DFT results

According to TASK, Ba2SrGa2O6 (C2/m) has a calculated energy gap of 4.23 eV.